Simulation summary

When orthorhombic WMoI2Br4 (Pmma) is calculated with r2SCAN+U, the calculated bandgap energy is 2.37 eV.